Calculations on non-crystalline Sb36As28Se36 with r2SCAN+rVV10 (remark: a learned potential made the glass) yield a density of 5.313 g/cm³, a Young's modulus of 24.0 GPa, a mean coordination of 2.74, a mean bond length of 2.634 Å and a formation energy of -0.0427 eV/atom.

With r²SCAN, we obtain for amorphous Hf72Y28 oxide (remark: a learned potential made the glass) a static dielectric constant of 19.2.

Calculations on non-crystalline Ag20Ga13Se67 with r2SCAN+rVV10 (remark: a learned potential made the glass) yield a density of 5.530 g/cm³, a Young's modulus of 27.8 GPa, a mean coordination of 3.51, a mean bond length of 2.568 Å and a formation energy of -0.176 eV/atom.

With r²SCAN, we obtain for amorphous Ti77Ta23 oxide (remark: a learned potential made the glass) a static dielectric constant of 27.7.

With r2SCAN with HSE06's shift, we obtain for non-crystalline 28.7Al2O3-52.9TiO2-18.4Nb2O5 (mol%) (remark: a learned potential made the glass) a computed Tauc gap of 4.15 eV and a refractive index at 633 nm of 2.119.

Calculations on non-crystalline Ge35Se38Te27 with r2SCAN+rVV10 (remark: a learned potential made the glass) yield a density of 4.719 g/cm³, a Young's modulus of 19.2 GPa, a mean coordination of 2.72, a mean bond length of 2.502 Å and a formation energy of -0.0890 eV/atom.

With r2SCAN+rVV10, we obtain for amorphous Hf60W40 oxide (remark: a learned potential made the glass) a density of 7.270 g/cm³, a Young's modulus of 79.1 GPa, a mean coordination of the cations of 5.82, a mean bond length of 2.008 Å and a formation energy of -3.00 eV/atom.

With r2SCAN with HSE06's shift, we obtain for amorphous Si50B41Zr9 oxide (remark: a learned potential made the glass) a computed Tauc gap of 6.69 eV and a refractive index at 633 nm of 1.525.

With r2SCAN with HSE06's shift, we obtain for non-crystalline Ge21Sn6S45Se28 (remark: a learned potential made the glass; this method failed a lab check: Tauc gap, between like materials) a computed Tauc gap of 1.86 eV.

With r2SCAN+rVV10, we obtain for amorphous Nb65Ta35 oxide (remark: a learned potential made the glass) a mean coordination of the cations of 5.49, a mean bond length of 1.949 Å and a formation energy of -2.90 eV/atom.

Calculations on non-crystalline Si0.95Sr0.05O0.818N0.755 with r2SCAN with HSE06's shift (remark: a learned potential made the glass) yield a computed Tauc gap of 5.12 eV and a refractive index at 633 nm of 1.752.

With a learned potential, we obtain for non-crystalline As26Sb23Ge10Te21.3Se19.7 a density of 5.252 g/cm³, a number density of 32.44 atoms/nm³ and a mean coordination of 2.875.